Simulation summary

compound; symmetry; theory; remark; ΔE relative to P-6m2 [meV atom⁻¹]
HfTe; P6_3mc; HSE06; doubtful: it includes the strain energy of another functional's geometry; 548.8